Crystal; Space group; Case; Theory; Result
rhodium aluminide; Pm3̄m; nitrogen diffusing interstitially, at the highest-energy saddle point for 3D diffusion, N coordinated by 2 Al and 2 Rh; r²SCAN; "vibrational quantum of N for the lower of two modes orthogonal to the reaction coordinate (rigid host) 75 meV; ħω of N (stiffer of two modes perpendicular to the path, fixed host) 91 meV"
cobalt metal; P6₃/mmc; nitrogen diffusing interstitially, ferromagnetic phase, highest saddle-point configuration of the 3D diffusion pathway, 4 Co in the first shell of N; RPBE; "vibrational quantum of N for the lower of two modes orthogonal to the reaction coordinate (rigid host) 81 meV; ħω of N (stiffer of two modes perpendicular to the path, fixed host) 89 meV"
titanium trialuminide; I4/mmm; N at a vacancy trap on the Ti sublattice, nitrogen with 4 Al and 1 Ti in its coordination shell; r²SCAN; "N LVM energy (lowest of 3 modes, fixed host) 33 meV; second-lowest of the three local vibrational mode energies of N (host atoms fixed) 55 meV; energy of the highest of the three local vibrational modes of N in a frozen host lattice 78 meV"
Nb; Im-3m; interstitial N, most stable site, N next to 6 Nb; r²SCAN; "N LVM energy (lowest of 3 modes, fixed host) 55 meV; second-lowest of the three local vibrational mode energies of N (host atoms fixed) 55 meV; energy of the highest of the three local vibrational modes of N in a frozen host lattice 85 meV"
OsAl; Pm-3m; N trapped at a vacancy of Al, N next to 2 Al and 3 Os, one Os atom moved from its own site to a site of Al; r²SCAN; "N LVM energy (lowest of 3 modes, fixed host) 56 meV; second-lowest of the three local vibrational mode energies of N (host atoms fixed) 66 meV; energy of the highest of the three local vibrational modes of N in a frozen host lattice 102 meV"
Ru₂Al₃; I4/mmm; nitrogen diffusing interstitially, at the highest-energy saddle point for 3D diffusion, N coordinated by 2 Ru and 2 Al; r²SCAN; "vibrational quantum of N for the lower of two modes orthogonal to the reaction coordinate (rigid host) 58 meV; ħω of N (stiffer of two modes perpendicular to the path, fixed host) 99 meV"